Relaxed structures from a DFT study of a Ga vacancy near the interface of SiO2 on GaN(1-100)

They can include metastable forms and reference structures, such as a clean host or a free molecule. Learned potentials proposed many of the starting structures, and made any amorphous part.

A periodic cell (Ga79H4N80O70Si35, charge +4, net moment 1 μB), relaxed in r2SCAN:
268
Lattice="12.7344 0 0 0 10.3688 0 -0.7418 0.9081 25.2844" pbc="T T T"
N 10.856 4.691 0.399
Ga 10.879 2.727 0.559
Ga 1.391 2.797 0.65
N 1.381 4.758 0.636
N 4.567 4.836 0.629
Ga 10.909 7.951 0.606
Ga 1.379 8.062 0.576
N 10.839 9.895 0.635
N 1.455 10.041 0.594
N 7.68 4.621 0.714
Ga 7.721 8.027 0.669
Ga 4.587 2.885 0.786
Ga 4.546 8.076 0.785
N 4.613 10.022 0.824
Ga 7.713 2.708 0.932
N 7.684 9.991 0.9
Ga 12.425 5.447 1.33
Ga 12.502 0.249 1.435
Ga 9.309 5.374 1.511
Ga 2.976 5.508 1.489
N 12.5 2.197 1.557
N 9.329 7.319 1.614
N 12.534 7.38 1.58
Ga 9.333 0.219 1.694
Ga 2.978 0.295 1.653
N 2.966 2.248 1.687
N 9.391 2.163 1.722
Ga 6.145 5.439 1.65
N 2.903 7.431 1.687
N 6.143 7.377 1.695
Ga 6.141 0.279 1.819
N 6.093 2.221 1.851
N 12.451 4.788 3.304
Ga 12.471 2.82 3.372
N 2.94 4.816 3.443
N 9.311 4.788 3.423
Ga 9.322 7.989 3.429
Ga 12.468 8.048 3.379
N 12.503 9.992 3.356
Ga 9.347 2.833 3.499
Ga 2.961 2.855 3.484
Ga 6.156 8.02 3.509
Ga 2.955 8.068 3.483
N 9.337 9.942 3.519
N 2.969 10.01 3.497
Ga 6.14 2.87 3.61
N 6.077 4.823 3.57
N 6.135 9.967 3.613
Ga 1.298 5.587 3.906
Ga 1.332 0.207 4.313
Ga 10.902 5.451 4.306
Ga 7.763 0.239 4.443
Ga 10.937 0.243 4.359
N 1.338 2.221 4.362
N 10.949 2.201 4.408
Ga 7.737 5.446 4.382
Ga 4.466 5.503 4.405
N 1.33 7.401 4.404
N 4.523 7.407 4.449
N 7.75 7.383 4.427
N 10.935 7.386 4.38
Ga 4.544 0.268 4.453
N 7.761 2.2 4.457
N 4.516 2.256 4.498
Ga 1.352 2.37 6.216
Ga 10.922 2.822 6.222
N 7.723 4.786 6.237
N 10.932 4.79 6.181
Ga 1.37 7.995 6.248
Ga 7.767 8.03 6.25
Ga 10.913 8.045 6.197
N 1.354 9.995 6.207
N 10.936 9.981 6.217
Ga 4.556 2.748 6.33
Ga 7.769 2.824 6.27
Ga 4.577 8.031 6.272
N 4.578 9.982 6.274
N 7.765 9.974 6.28
N 4.305 4.82 6.548
N 2.953 2.126 7.159
N 6.171 2.207 7.195
N 9.359 2.21 7.194
N 12.496 2.191 7.173
Ga 9.305 5.434 7.17
N 6.157 7.378 7.186
N 9.367 7.376 7.165
N 12.52 7.412 7.209
N 2.969 7.572 7.228
Ga 2.978 10.49 7.191
Ga 6.178 10.605 7.186
Ga 9.356 10.618 7.177
Ga 12.487 10.55 7.188
Ga 6.251 5.47 7.257
Ga 12.195 5.572 7.325
N 3.314 5.234 7.351
N 3.127 4.818 8.576
Ga 3.021 2.713 8.971
Ga -0.21 2.82 9.011
Ga 6.216 2.825 9.036
Ga 9.366 2.832 9.047
N -0.184 4.787 8.979
N 6.236 4.785 9.027
N 9.39 4.79 9
Ga 6.18 8.039 9.04
Ga 9.391 8.03 9.01
N -0.185 9.986 9.017
N 2.983 9.981 9.034
N 6.173 9.974 9.002
N 9.378 9.98 9
Ga 2.985 8.035 9.112
Ga -0.162 8.056 9.113
N 1.41 2.214 9.852
N 4.603 2.187 9.882
Ga 1.356 5.519 9.888
N 7.792 7.362 9.88
Ga 7.772 10.624 9.919
N 7.777 2.212 9.98
N 10.96 2.209 9.957
Ga 7.841 5.419 10.006
Ga 10.921 5.426 10.024
Ga 4.73 5.492 9.952
N 4.579 7.393 10
N 10.979 7.37 9.966
Ga 1.402 10.584 9.983
Ga 4.594 10.58 9.96
Ga 10.952 10.616 9.958
N 1.426 7.415 10.08
N 1.423 4.832 11.645
Ga 4.579 2.827 11.71
Ga 1.408 2.87 11.666
N 4.572 4.787 11.67
Ga 7.802 8.037 11.689
N 7.75 9.979 11.702
Ga 10.966 2.841 11.824
N 7.817 4.77 11.826
N 10.938 4.789 11.822
Ga 10.984 8.008 11.824
N 1.408 9.935 11.781
N 4.559 9.956 11.758
N 10.971 9.954 11.752
Ga 7.741 2.827 11.869
Ga 4.596 8.032 11.919
Ga 1.446 8.026 12.105
N 2.971 2.214 12.528
N -0.131 2.146 12.614
N 6.273 7.325 12.627
Ga 9.351 10.581 12.65
N 6.111 2.134 12.738
N 9.366 2.145 12.677
Ga 3.007 5.427 12.669
Ga 6.183 5.382 12.701
N 9.348 7.413 12.672
Ga -0.183 10.549 12.741
Ga 6.168 10.543 12.718
Ga -0.174 5.375 12.761
Ga 2.985 10.612 12.767
Ga 9.372 5.44 12.872
N -0.21 7.314 12.922
N 3.116 7.362 13.123
H 9.402 2.424 13.662
O 2.871 4.44 14.136
Si 2.903 2.854 14.188
O -0.126 4.34 14.234
O 5.97 4.399 14.189
O 6.111 9.517 14.214
O 9.175 9.76 14.227
H 2.911 10.244 14.233
Si 0.055 2.751 14.271
Si 6.393 7.947 14.301
Si 9.241 8.166 14.302
O -0.184 9.592 14.286
Si 5.77 2.823 14.367
O 9.494 4.981 14.603
Si 12.185 8.057 14.567
O 1.523 2.269 14.786
O 4.28 2.342 14.83
O 5.227 7.039 14.947
O 7.852 7.566 14.908
O 11.643 1.921 15.034
Si 3.653 7.458 14.962
O 10.635 7.73 14.954
O 6.689 2.118 15.438
O 3.719 8.904 15.708
O 0.201 7.346 15.782
O 2.87 6.41 15.884
Si 9.371 4.67 16.193
O 7.907 4.09 16.505
Si 11.376 2.251 16.608
O 10.401 3.506 16.616
Si 7.296 2.649 16.848
O 8.277 1.421 17.113
O 0.059 2.67 17.24
O 9.617 5.863 17.239
Si 3.906 9.164 17.332
O 10.793 0.979 17.401
Si 0.113 7.565 17.416
Si 2.801 6.393 17.532
O 0.405 9.148 17.574
O 2.792 10.287 17.668
O 1.257 6.565 17.974
O 3.641 7.7 17.99
O 5.298 9.63 18.029
O 6.33 2.891 18.095
Si 9.373 1.019 18.191
O 3.447 5.078 18.198
O 11.481 7.27 18.197
Si 1.431 9.98 18.496
Si 10.12 6.514 18.631
Si 0.434 2.49 18.808
O 9.041 9.969 18.802
O 0.804 0.953 19.089
O 1.638 3.463 19.116
O 8.933 7.466 19.158
O 9.405 2.188 19.314
O 4.147 2.744 19.352
Si 3.115 3.974 19.351
Si 5.731 2.515 19.541
Si 5.635 9.818 19.636
O 11.927 2.924 19.725
O 1.815 8.99 19.689
O 6.045 0.986 19.907
O 10.434 5.554 19.922
Si 8.549 8.86 19.851
O 6.94 8.943 20.07
Si 10.589 2.362 20.409
O 4.311 9.499 20.541
O 6.343 3.413 20.756
O 3.171 4.589 20.84
Si 2.903 8.73 20.829
O 3.244 7.17 20.885
O 10.904 0.887 20.965
O 8.152 5.307 21.164
O 5.474 5.848 21.24
O 9.418 9.064 21.227
Si 9.749 5.035 21.299
O 10.073 3.456 21.48
Si 6.668 4.786 21.531
Si 3.869 5.853 21.507
O 12.052 8.943 21.781
Si 10.711 9.879 21.778
O 2.07 9.104 22.164
O 10.319 5.731 22.699
Si 0.582 9.249 22.773
O 3.478 5.783 23.105
O 0.304 10.839 23.113
O 6.675 4.693 23.175
O 10.524 10.384 23.313
O 2.625 0.883 23.839
O 8.204 11.047 23.819
O 5.421 11.069 23.885
O 8.246 6.64 23.981
Si 9.851 6.46 24.056
Si 9.745 1.03 24.245
Si 1.089 1.283 24.221
Si 6.873 5.871 24.238
O 5.615 6.86 24.167
O 0.539 8.399 24.161
Si 4.024 6.631 24.337
O 10.103 2.592 24.352
O 0.783 2.847 24.353
O 10.469 7.89 24.379
H 7.025 8.748 24.449
Si 6.853 1.178 24.524
Si 4.026 1.307 24.474
O 4.069 2.901 24.543
O 3.42 8.089 24.546
O 6.939 2.749 24.666
H 0.686 5.992 24.946

A periodic cell (Ga79H4N80O70Si35, charge +3), relaxed in r2SCAN:
268
Lattice="12.7344 0 0 0 10.3688 0 -0.7418 0.9081 25.2844" pbc="T T T"
N 10.883 4.688 0.393
Ga 10.9 2.721 0.565
Ga 1.413 2.788 0.649
N 1.403 4.748 0.631
N 4.594 4.826 0.609
Ga 10.928 7.941 0.619
Ga 1.401 8.047 0.586
N 10.857 9.887 0.635
N 1.47 10.029 0.591
N 7.717 4.611 0.687
Ga 7.741 8.017 0.671
Ga 4.61 2.872 0.778
Ga 4.566 8.062 0.787
N 4.63 10.01 0.818
Ga 7.735 2.699 0.922
N 7.706 9.982 0.892
Ga 12.455 5.435 1.344
Ga 12.522 0.24 1.443
Ga 9.333 5.363 1.516
Ga 3.007 5.486 1.501
N 12.52 2.189 1.558
Ga 6.179 5.426 1.636
N 9.349 7.309 1.617
N 12.552 7.371 1.583
Ga 9.35 0.211 1.699
Ga 2.997 0.281 1.658
N 2.985 2.232 1.671
N 9.412 2.155 1.719
N 2.922 7.415 1.678
N 6.167 7.368 1.681
Ga 6.159 0.264 1.819
N 6.119 2.202 1.828
N 12.487 4.784 3.309
Ga 12.497 2.816 3.376
N 2.984 4.802 3.41
N 9.354 4.778 3.417
Ga 9.335 7.977 3.437
Ga 12.497 8.034 3.392
N 12.518 9.982 3.357
Ga 2.997 2.844 3.475
Ga 9.364 2.825 3.501
N 6.145 4.805 3.489
Ga 2.986 8.038 3.487
Ga 6.164 7.995 3.511
N 9.355 9.932 3.519
N 2.977 9.983 3.49
Ga 6.154 2.858 3.591
N 6.157 9.944 3.603
Ga 1.355 5.566 3.912
Ga 1.352 0.201 4.313
Ga 10.936 5.444 4.311
Ga 4.561 0.244 4.447
Ga 7.772 0.229 4.441
Ga 10.953 0.236 4.359
N 1.361 2.217 4.359
N 10.971 2.195 4.41
Ga 4.545 5.445 4.441
Ga 7.761 5.422 4.374
N 1.349 7.383 4.413
N 4.545 7.384 4.432
N 7.768 7.366 4.424
N 10.955 7.381 4.387
N 4.537 2.195 4.456
N 7.779 2.189 4.45
Ga 1.38 2.385 6.214
Ga 10.933 2.823 6.223
N 4.613 4.765 6.229
N 7.772 4.785 6.231
N 10.966 4.79 6.193
Ga 7.755 8.016 6.248
Ga 10.92 8.044 6.201
N 1.351 9.999 6.204
N 10.942 9.982 6.222
Ga 7.768 2.832 6.263
Ga 4.586 2.867 6.256
Ga 1.407 7.984 6.266
Ga 4.544 7.968 6.281
N 4.583 9.946 6.263
N 7.77 9.965 6.278
N 2.987 2.137 7.141
Ga 6.146 5.432 7.135
N 6.173 2.19 7.178
N 9.37 2.207 7.193
N 12.515 2.204 7.181
Ga 9.306 5.438 7.159
N -0.21 7.418 7.224
N 6.164 7.376 7.183
N 9.375 7.381 7.169
N 2.951 7.52 7.248
Ga 2.994 10.471 7.156
Ga 6.165 10.607 7.161
Ga 9.352 10.618 7.168
Ga 12.497 10.56 7.179
Ga 12.213 5.578 7.34
N 2.805 5.217 7.579
N 3.003 4.947 8.692
Ga 2.979 2.486 8.981
Ga -0.234 2.826 9.014
Ga 6.194 2.839 8.992
Ga 9.345 2.835 9.035
N -0.226 4.798 9.025
N 6.193 4.796 8.995
N 9.364 4.792 9.003
Ga 6.173 8.038 9.001
Ga 9.371 8.034 9.004
N -0.21 9.995 9.02
N 2.963 10.023 9.042
N 6.162 9.977 8.996
N 9.362 9.985 9.003
Ga 2.966 8.05 9.071
Ga -0.192 8.071 9.104
N 1.362 2.2 9.889
N 4.594 2.196 9.891
N 7.774 7.368 9.883
Ga 7.75 10.634 9.905
N 7.751 2.223 9.971
N 10.938 2.219 9.968
Ga 7.793 5.42 9.967
Ga 10.862 5.432 10.039
Ga 4.763 5.541 9.982
N 4.559 7.426 10.007
N 10.959 7.377 9.981
Ga 1.366 10.56 10.001
Ga 4.597 10.566 9.959
Ga 10.928 10.626 9.956
Ga 1.16 5.59 10.067
N 1.4 7.455 10.118
Ga 1.382 2.874 11.69
Ga 4.562 2.85 11.705
N 1.371 4.838 11.746
N 4.549 4.811 11.687
Ga 7.78 8.046 11.679
N 7.728 9.99 11.697
Ga 7.719 2.841 11.845
Ga 10.941 2.853 11.829
N 7.789 4.785 11.815
N 10.911 4.803 11.849
Ga 10.958 8.02 11.828
N 1.384 9.953 11.811
N 4.541 9.973 11.768
N 10.952 9.967 11.76
Ga 4.578 8.049 11.913
Ga 1.423 8.05 12.134
N 2.958 2.236 12.539
N -0.157 2.162 12.637
N 6.253 7.34 12.634
Ga 9.323 10.593 12.642
N 6.093 2.151 12.735
N 9.338 2.157 12.675
Ga 2.995 5.444 12.701
Ga 6.166 5.393 12.707
N 9.323 7.427 12.681
Ga 6.153 10.558 12.715
Ga -0.233 5.386 12.841
Ga -0.212 10.565 12.755
Ga 2.973 10.631 12.774
Ga 9.331 5.451 12.87
N -0.24 7.329 12.95
N 3.098 7.383 13.14
H 9.363 2.436 13.66
Si 2.898 2.865 14.201
O 5.965 4.412 14.201
O 2.873 4.452 14.168
O 6.094 9.536 14.217
O 9.154 9.779 14.226
H 2.902 10.273 14.242
Si 0.037 2.752 14.295
O -0.167 4.339 14.302
Si 6.374 7.966 14.301
Si 9.217 8.185 14.304
O -0.207 9.612 14.306
Si 5.764 2.835 14.362
O 9.479 5 14.609
Si 12.155 8.079 14.582
O 1.515 2.282 14.797
O 4.277 2.35 14.838
O 7.83 7.586 14.918
O 5.21 7.06 14.958
Si 3.637 7.481 14.964
O 10.606 7.755 14.973
O 11.638 1.901 15.055
O 6.696 2.13 15.426
O 3.705 8.924 15.717
O 0.174 7.361 15.794
O 2.849 6.435 15.886
Si 9.365 4.679 16.195
O 7.901 4.103 16.518
Si 11.364 2.25 16.622
O 10.389 3.506 16.613
Si 7.29 2.658 16.841
O 8.271 1.432 17.119
O 9.627 5.865 17.247
O 0.047 2.674 17.25
Si 3.903 9.174 17.338
O 10.783 0.982 17.422
Si 0.103 7.582 17.426
Si 2.789 6.406 17.534
O 0.408 9.163 17.58
O 2.797 10.302 17.684
O 1.247 6.578 17.98
O 3.634 7.709 17.992
O 5.3 9.63 18.032
O 6.309 2.891 18.078
Si 9.359 1.026 18.204
O 3.435 5.085 18.189
O 11.474 7.294 18.212
Si 1.434 9.99 18.508
Si 10.119 6.521 18.64
Si 0.429 2.498 18.816
O 9.02 9.974 18.805
O 0.806 0.962 19.1
O 1.632 3.473 19.117
O 8.927 7.468 19.162
O 9.394 2.193 19.327
O 4.141 2.752 19.35
Si 3.111 3.984 19.349
Si 5.726 2.522 19.532
Si 5.635 9.823 19.64
O 11.92 2.93 19.729
O 1.816 8.994 19.695
O 6.045 0.993 19.898
O 10.444 5.56 19.925
Si 8.546 8.862 19.86
O 6.937 8.946 20.081
Si 10.585 2.362 20.417
O 4.309 9.512 20.541
O 6.354 3.419 20.736
O 3.174 4.601 20.833
Si 2.908 8.731 20.834
O 3.264 7.174 20.866
O 10.905 0.882 20.954
O 8.165 5.308 21.154
O 5.486 5.845 21.221
O 9.425 9.065 21.227
Si 9.762 5.04 21.307
O 10.077 3.459 21.485
Si 6.681 4.786 21.524
Si 3.883 5.86 21.503
O 12.061 8.943 21.777
Si 10.722 9.878 21.782
O 2.075 9.089 22.167
O 10.347 5.736 22.694
Si 0.588 9.245 22.781
O 3.491 5.791 23.093
O 0.322 10.836 23.107
O 6.688 4.682 23.16
O 10.543 10.39 23.309
O 2.64 0.874 23.834
O 8.224 11.037 23.811
O 8.27 6.623 23.943
O 5.44 11.061 23.88
Si 9.873 6.458 24.06
O 5.639 6.846 24.138
Si 1.105 1.273 24.226
Si 6.898 5.861 24.227
O 0.544 8.394 24.162
Si 9.759 1.025 24.254
O 0.792 2.836 24.347
Si 4.049 6.626 24.335
O 10.117 2.587 24.352
O 10.474 7.896 24.374
Si 6.873 1.168 24.523
Si 4.042 1.295 24.475
O 4.085 2.89 24.529
O 3.453 8.089 24.531
H 7.065 8.731 24.451
O 6.97 2.74 24.652
H 0.704 5.984 24.943

A periodic cell (Ga79H4N80O70Si35, charge +2, net moment 1 μB), relaxed in r2SCAN:
268
Lattice="12.7344 0 0 0 10.3688 0 -0.7418 0.9081 25.2844" pbc="T T T"
N 10.862 4.681 0.423
Ga 10.877 2.71 0.587
Ga 10.912 7.926 0.647
Ga 1.379 8.031 0.603
N 1.452 10.016 0.616
Ga 1.385 2.776 0.691
N 7.671 4.601 0.734
N 1.379 4.732 0.683
N 4.546 4.825 0.662
Ga 7.715 8.006 0.702
N 10.837 9.875 0.655
Ga 4.574 2.869 0.818
Ga 4.537 8.052 0.819
N 4.606 10.002 0.85
N 7.676 9.974 0.926
Ga 7.704 2.688 0.962
Ga 12.44 5.414 1.418
Ga 12.504 0.216 1.484
Ga 9.304 5.353 1.541
N 12.489 2.165 1.575
Ga 2.95 5.474 1.592
N 9.325 7.299 1.635
N 12.535 7.357 1.6
Ga 9.331 0.199 1.723
Ga 2.969 0.268 1.697
N 9.383 2.143 1.736
N 2.96 2.22 1.709
Ga 6.129 5.416 1.695
N 2.901 7.408 1.705
N 6.14 7.358 1.718
Ga 6.13 0.262 1.854
N 6.084 2.204 1.871
N 12.447 4.752 3.329
Ga 12.466 2.785 3.397
N 9.299 4.765 3.432
Ga 12.502 7.991 3.421
N 12.518 9.948 3.388
Ga 2.949 2.825 3.517
Ga 9.34 2.811 3.521
N 2.929 4.785 3.49
Ga 2.942 8.023 3.514
Ga 6.15 8.002 3.538
Ga 9.33 7.962 3.461
N 9.336 9.917 3.536
N 2.961 9.976 3.523
Ga 6.12 2.852 3.639
N 6.067 4.806 3.59
N 6.128 9.952 3.639
Ga 1.28 5.428 4.199
Ga 10.897 5.407 4.329
Ga 1.339 0.186 4.385
Ga 10.945 0.204 4.381
N 1.323 2.176 4.381
N 10.935 2.16 4.414
Ga 7.729 5.427 4.411
N 1.349 7.327 4.435
N 10.944 7.35 4.394
N 7.751 7.368 4.441
Ga 4.529 0.246 4.492
Ga 7.761 0.229 4.462
N 4.506 2.23 4.522
N 7.752 2.188 4.466
Ga 4.455 5.473 4.487
N 4.525 7.393 4.46
Ga 1.304 2.725 6.202
Ga 10.906 2.798 6.23
N 10.907 4.759 6.185
Ga 10.96 7.995 6.224
N 1.396 9.869 6.238
N 10.956 9.944 6.231
Ga 7.744 2.831 6.282
Ga 4.491 2.893 6.328
N 7.716 4.789 6.255
Ga 1.423 7.878 6.281
Ga 4.599 7.971 6.298
Ga 7.784 8.028 6.268
N 4.538 9.929 6.306
N 7.758 9.976 6.292
N 4.362 4.958 6.5
N 2.895 2.197 7.129
N 6.117 2.232 7.171
N 9.337 2.191 7.193
N 12.492 2.157 7.157
Ga 9.326 5.423 7.17
Ga 12.419 5.413 7.162
Ga 6.178 5.473 7.237
N -0.174 7.33 7.21
N 6.195 7.403 7.207
N 9.386 7.37 7.167
Ga -0.198 10.54 7.164
Ga 2.948 10.579 7.173
Ga 6.148 10.622 7.177
Ga 9.366 10.603 7.174
N 3.119 5.486 7.272
N 3.069 7.078 7.27
N 3.102 4.969 8.693
Ga 2.979 2.886 8.914
N -0.17 4.769 8.949
Ga -0.209 2.808 8.989
Ga 9.36 2.834 9.035
Ga 6.192 2.852 9.014
N 6.242 4.801 9.029
N 9.393 4.786 8.999
Ga 9.405 8.023 9.004
Ga 6.197 8.06 9.043
N 2.984 9.928 8.98
N -0.177 9.96 8.999
N 6.17 10.003 8.999
N 9.378 9.974 9
Ga -0.147 8.018 9.081
Ga 3.018 7.979 9.109
N 1.417 2.201 9.828
N 4.553 2.222 9.838
Ga 1.415 5.49 9.821
N 10.956 2.198 9.942
Ga 4.655 5.494 9.867
N 7.807 7.372 9.88
Ga 1.417 10.576 9.94
Ga 4.567 10.609 9.918
Ga 7.769 10.638 9.901
Ga 10.966 10.606 9.929
N 7.761 2.221 9.964
Ga 7.829 5.42 9.975
Ga 10.958 5.416 9.96
N 4.616 7.421 10.014
N 10.993 7.364 9.954
N 1.438 7.405 10.072
Ga 1.41 2.872 11.626
N 1.427 4.837 11.618
N 4.579 4.812 11.637
Ga 4.569 2.855 11.663
Ga 7.811 8.047 11.674
N 4.558 9.984 11.732
N 7.753 9.99 11.69
N 10.978 9.954 11.734
Ga 7.74 2.844 11.839
Ga 10.97 2.849 11.79
N 7.825 4.784 11.814
N 10.947 4.796 11.789
Ga 10.993 8.006 11.794
N 1.419 9.941 11.755
Ga 4.613 8.053 11.89
Ga 1.453 8.026 12.052
N 2.973 2.232 12.512
N -0.128 2.149 12.595
Ga 3.016 5.433 12.628
N 6.283 7.343 12.623
Ga 9.358 10.59 12.619
N 6.106 2.156 12.715
N 9.367 2.155 12.653
Ga -0.16 5.375 12.711
Ga 6.175 5.394 12.651
N 9.359 7.424 12.662
Ga -0.171 10.549 12.705
Ga 2.988 10.628 12.738
Ga 6.164 10.563 12.686
Ga 9.382 5.445 12.835
N -0.2 7.319 12.903
N 3.129 7.375 13.11
H 9.402 2.434 13.637
O 2.873 4.465 14.115
Si 0.06 2.766 14.238
Si 2.905 2.878 14.159
O -0.136 4.352 14.206
O 5.978 4.427 14.167
O 6.115 9.541 14.195
O 9.198 9.777 14.208
H 2.91 10.275 14.208
Si 5.768 2.853 14.332
Si 6.402 7.97 14.281
Si 9.254 8.182 14.279
O -0.178 9.603 14.266
Si 12.193 8.065 14.533
O 9.49 5.011 14.59
O 1.527 2.299 14.775
O 4.282 2.375 14.816
Si 3.657 7.472 14.925
O 7.862 7.601 14.902
O 10.646 7.745 14.945
O 11.658 1.938 15.027
O 5.237 7.076 14.953
O 6.688 2.157 15.418
O 3.699 8.914 15.698
O 0.205 7.365 15.766
O 2.884 6.424 15.868
Si 9.372 4.696 16.172
O 7.908 4.124 16.51
Si 11.378 2.274 16.59
O 10.397 3.525 16.601
Si 7.282 2.686 16.828
O 8.256 1.455 17.121
O 0.05 2.689 17.249
O 9.626 5.873 17.24
Si 3.902 9.169 17.312
O 10.782 1.006 17.386
Si 0.115 7.575 17.394
Si 2.805 6.406 17.508
O 0.408 9.157 17.574
O 2.796 10.296 17.67
O 1.261 6.575 17.953
O 3.641 7.71 17.984
O 5.295 9.638 18.013
O 6.307 2.926 18.075
Si 9.367 1.053 18.182
O 3.442 5.092 18.19
O 11.492 7.278 18.194
Si 1.435 9.985 18.495
Si 10.125 6.531 18.627
Si 0.432 2.498 18.81
O 9.037 10.003 18.798
O 0.804 0.958 19.085
O 1.641 3.465 19.117
O 8.939 7.495 19.14
O 9.412 2.216 19.311
O 4.149 2.778 19.376
Si 3.109 4.002 19.355
Si 5.735 2.542 19.529
Si 5.632 9.838 19.617
O 11.936 2.934 19.741
O 1.821 8.994 19.689
Si 8.552 8.885 19.84
O 6.048 1.007 19.875
O 10.429 5.586 19.934
O 6.94 8.965 20.054
Si 10.589 2.38 20.416
O 4.309 9.531 20.529
O 6.366 3.424 20.746
O 3.143 4.63 20.837
Si 2.907 8.754 20.838
O 3.271 7.201 20.915
O 10.894 0.903 20.969
O 8.149 5.328 21.172
O 9.418 9.082 21.217
Si 9.748 5.061 21.315
O 5.466 5.836 21.259
O 10.072 3.479 21.479
Si 6.673 4.788 21.549
Si 3.862 5.868 21.538
O 12.051 8.963 21.785
Si 10.708 9.894 21.788
O 2.062 9.131 22.162
O 10.318 5.744 22.715
Si 0.577 9.263 22.791
O 3.459 5.782 23.126
O 0.298 10.849 23.133
O 6.683 4.673 23.184
O 10.512 10.393 23.316
O 8.194 11.029 23.847
O 2.618 0.871 23.864
O 5.412 11.056 23.909
O 8.241 6.608 23.995
Si 9.849 6.45 24.094
O 5.601 6.818 24.173
O 0.539 8.403 24.166
Si 9.734 1.016 24.279
Si 1.083 1.271 24.262
Si 6.867 5.844 24.268
O 10.082 2.581 24.369
O 0.779 2.835 24.382
Si 4.009 6.614 24.378
O 10.442 7.896 24.389
Si 4.017 1.29 24.512
H 7.008 8.723 24.481
Si 6.843 1.16 24.558
O 4.06 2.886 24.569
O 3.434 8.087 24.555
O 6.927 2.733 24.688
H 0.688 5.973 24.998
